| crystal | space group | system | functional | remark | step dipole moment per repeat unit (positive when it reduces the work function) [D] |
|---|---|---|---|---|---|
| Co | P6₃/mmc, hexagonal | step running along the [0001] direction on the (101̄0) facet, unreconstructed, terrace ending in a close pair of planes, one layer high, from the vicinal (3-1-20) surface with terraces 6.1 Å wide, second lowest-energy edge termination in PBEsol, whose least coordinated atom is Co with 5 neighbours | LDA on rescaled PBEsol geometries | such dipoles came out smaller than the few measured ones | 0.319 |